DFT results

When SrTeO4 [I41/a] is calculated with r2SCAN, the average atomic basin volume of strontium from Bader analysis is 16.3 Å^3, the average atomic basin volume of tellurium from Bader analysis is 11.0 Å^3 and the average atomic basin volume of oxygen from Bader analysis is 15.5 Å^3.
When C6H9O9P3 [P-1] is calculated with r2SCAN+rVV10 shifted to the HSE06 gap, the refractive index in the long-wavelength limit is 1.69, the electronic contribution to the dielectric constant is 2.86, the refractive index at a wavelength of 589 nm is 1.72, the long-wavelength birefringence is 0.198, the optical birefringence at 589 nm is 0.224 and the Abbe number Vd is 32.
When CsC4O2N2H3S [C2/m] is calculated with r2SCAN, the m*h,a is 1.9 mₑ, the effective mass of holes along c* is 2.5 mₑ and the mh* along b is 14 mₑ.
We ran r2SCAN+U on FeGd2SbO7 [Imma] and found that its average atomic basin volume of gadolinium from Bader analysis is 14.3 Å^3, its average atomic basin volume of iron from Bader analysis is 7.9 Å^3, its average atomic basin volume of antimony from Bader analysis is 9.0 Å^3 and its average atomic basin volume of oxygen from Bader analysis is 13.2 Å^3.
When YAgKBr6 [C2] is calculated with r2SCAN+rVV10, the Vzz(Y) is -3.66 ×10²¹ V/m² and the EFG asymmetry parameter η at the Y site is 0.68.
When Cu3Al [P63/mmc] is calculated with r2SCAN, the Al quadrupolar coupling magnitude is 0.245 MHz and the highest NQR transition frequency for Al is 0.074 MHz.
When InLa3B [Pm-3m] is calculated with r2SCAN, the density of states at the Fermi level is 1.05 per eV per atom.
When Zn4YSr3 [P4/mmm] is calculated with r2SCAN (remark: metallic, and in good metals electrons carry most of the heat), the Pugh's ductility index (B/G) is 1.51, the longitudinal sound velocity is 3.73 km/s, the transverse wave speed cT is 2.22 km/s, the average sound velocity is 2.45 km/s, the θ_Debye is 243 K and the κL,min is 0.50 W/(m·K).
We ran r2SCAN+rVV10 on At2Br [C2] and found that its average atomic basin volume of astatine from Bader analysis is 44.1 Å^3 and its average atomic basin volume of bromine from Bader analysis is 36.7 Å^3.
When CaMn4O8 [C2/m] is calculated with r2SCAN+U, the hole band mass in a direction inclined at 7° to [100] is 0.94 mₑ, the mh* along b is 2.5 mₑ and the hole effective mass at 7° from the c* axis is 7.5 mₑ.
We ran r2SCAN on κ-Mo4Zr9P and found that its Zr–P nearest-neighbor distance is 2.71 Å, its distance between nearest molybdenum atoms is 2.72 Å and its Zr–Mo nearest-neighbor distance is 2.92 Å.
When Pa3LiNa4Te8 [R-3m] is calculated with HSE06, the calculated energy band gap is 0.00 eV.
We ran HSE06 on PuInBr5 [P-1] and found that its calculated direct gap Eg^dir is 0.43 eV.
We ran r2SCAN on the 193Ir Mössbauer effect in Ga4Au3IrSr2 [P-4m2] and found that its Ir isomer shift relative to Ir metal is -0.22 mm/s.
We ran r2SCAN+rVV10 on BiTeBr [P63mc] and found that its Vzz(Br) is 4.01 ×10²¹ V/m², its EFG asymmetry parameter η at the Br site is 0.00, its Br quadrupolar coupling magnitude is 29.9 MHz and its highest NQR transition frequency for Br is 15.0 MHz.
When Au3Nb13 [Pmmm] is calculated with r2SCAN, the N_4d(EF) of Nb in states/(eV·Nb atom) is 1.10 and the N_5d(EF) of Au in states/(eV·Au atom) is 0.25.
We ran HSE06 on RuLiKF6 [P312] and found that its calculated direct gap Eg^dir is 2.53 eV.
When CuP3O9 [Cc] is calculated with r2SCAN, the CBM effective mass is 8.60 mₑ.
We ran r2SCAN+U+rVV10 shifted to the HSE06 gap on TcMnCl6 [C2] and found that its calculated offset of the absorption onset above the band gap is 0.01 eV, its direct absorption onset at α = 10 μm⁻¹ is 2.68 eV, its α_direct at λ = 589 nm is 0.00 per μm and its limiting efficiency of a 0.5-micrometre-thick solar cell based on the direct absorption spectrum is 10.2 %.
When Ag2Mg2AsO6 [C2/m] is calculated with r2SCAN, the Vzz(As) is -8.18 ×10²¹ V/m², the EFG asymmetry parameter η at the As site is 0.22, the As quadrupolar coupling magnitude is 61.5 MHz and the highest NQR transition frequency for As is 31.0 MHz.
We ran r2SCAN with spin–orbit coupling on ScY2Tl3Te6 [C2/m] and found that its spin splitting of the valence band is 0.00 meV, its α (VB spin splitting) is 0.00 eV Å, its SOC-induced conduction-band spin splitting is 0.00 meV and its SOC-induced spin-splitting parameter α (conduction band) is 0.00 eV Å.
When ReCsBr4 [Pbca] is calculated with r2SCAN+rVV10, the CBM effective mass is 23.00 mₑ.
We ran r2SCAN on NiPrO3 [R-3c] and found that its TC (4f magnetic moments excluded) is 418 K, its MFA critical temperature neglecting the 4f magnetic moments is 741 K, its Curie–Weiss temperature excluding 4f moments is 741 K and its spin wave (SW) bandwidth WSW is 1040 meV.
When DyIrSi [Pnma] is calculated with r2SCAN, the Vzz(Si) is 1.84 ×10²¹ V/m² and the EFG asymmetry parameter η at the Si site is 0.05.